Simulation summary

[PBE] CoAuC2 (Amm2): volume = 13.7 Å³ per atom